DFT results

At the r²SCAN+rVV10 level, B1 La1 O3 (C2/c, no. 15) shows a computed bandgap of 5.30 eV.

According to r²SCAN, the (11-23) surface of Al1 O6 V3 (R-3, no. 148) (remark: may be polar) has a surface energy σ of 1.43 J/m².

At the r²SCAN level, the (11-1) surface of K2 Mo1 O4 (C2/m, no. 12) shows a surface energy σ of 0.28 J/m².

According to r²SCAN+rVV10, Ag3 Al5 S9 (P2_1, no. 4) has a bulk modulus B0 of 53 GPa.

According to HSE, Mo1 Se1 Te1 (P-3m1, no. 164) has a computed direct band gap of 1.65 eV.

At the r²SCAN level, the (10-10) surface of Ag3 Au3 Cu1 Ga2 (P-62m, no. 189) (slab: large) shows a r²SCAN adsorption energy of H of 0.13 eV, a r2SCAN-calculated adsorption energy E_ads for CO of -0.29 eV and a difference in adsorption energy (H minus CO) at the r2SCAN level of 0.42 eV.

According to HSEsol, Cd1 Ge15 Po1 Sb32 Zn15 (P-4, no. 81) has a magnetic moment per atom of 0.00 μ_B/atom.

At the DD-r²SCANH with spin-orbit coupling level, ordered AgAlTe0.5S1.5 (C2, no. 5) shows a computed bandgap of 3.02 eV.

At the HSE level, ordered Mg0.5Zn0.5O (R-3m, no. 166) shows an average volume per atom of 9.5 Å³/atom.

According to HSE, Se6S (C2) has a magnetic moment per atom of 0.00 μ_B/atom.

At the r²SCAN level, Ba2 Cs1 Nb3 O10 (P4/mmm, no. 123) shows a modulus of elasticity in shear of 51 GPa and an elastic modulus of 129 GPa.

At the HSE level, F6 N1 O2 Sb1 (Cmmm, no. 65) shows a computed direct band gap of 6.12 eV.

At the PET-MAD, on structures that it relaxed and DFT didn't level, the (001) surface of Rh1 Ru3 (C2/m, no. 12) (remark: on (001), next to Rh and Ru) shows a H2O dissociation final-state energy EFS (adjacent fragments, ML potential energies and geometries) of -0.41 eV.

At the r²SCAN+rVV10 level, Li8 Te6 Th1 (R-3, no. 148) shows a magnetic moment per atom of 0.00 μ_B/atom.

According to r²SCAN, Ir1 La4 Ni3 (Pmm2, no. 25) has a bulk modulus B0 of 63 GPa.

According to r²SCAN+rVV10, Al1 Rb1 S2 (C2/c, no. 15) has a computed direct band gap of 3.95 eV.

According to the study of adsorption in HSE06 (starting from r²SCAN+rVV10's structures), the (001) surface of As2 Ga1 Rh3 (P2_1/m, no. 11) has a ΔE_C* (HSE06) of 2.45 eV.

At the r²SCAN level, Zn29In2O32 (Amm2) shows an E_form of -1.57 eV/atom.

According to r²SCAN, the (001) surface of Ni3 Pt2 Rh1 (P2/m, no. 10) has a r²SCAN adsorption energy of O of 0.97 eV.

According to r²SCAN+rVV10, ordered K0.75Na1.25BaO2 (P-3m1, no. 164) has a modulus of elasticity in shear of 26 GPa and an elastic modulus of 66 GPa.

At the spin-polarised G₀W₀@r²SCAN (with PBEsol+U's spin-orbit coupling added) level, Al2 O4 V1 (P4_122, no. 91) (start: r²SCAN) shows a r2SCAN+G0W0 band gap with SOC of 3.13 eV, a CBM spin splitting (G0W0+SOC, r²SCAN starting point) of 0.00 eV and an energy of the lowest unoccupied d level above the conduction band minimum (G0W0 on r2SCAN, with SOC) of 1.20 eV.

According to r²SCAN, the (10-11) surface of As1 La1 O6 Si1 (P312, no. 149) has a surface energy σ of 1.03 J/m².

According to r²SCAN, the (01-11) surface of LiCuAl2O4 (P-3m1) has a surface energy σ of 1.35 J/m².

According to r²SCAN+rVV10, Cs1 Rb1 Si1 Te3 (P2_1/c, no. 14) has a density of 4.11 g/cc, an energy above the convex hull of competing phases of 29 meV/atom and a cohesive energy per atom of 3.12 eV/atom.